First-principles data

crystal; system; method; directional harmonic mean hole mass ⟨1/m_h*⟩⁻¹ [mₑ]
Ga2SeS; atomically thin sheet; GGA-PBEsol; 3.158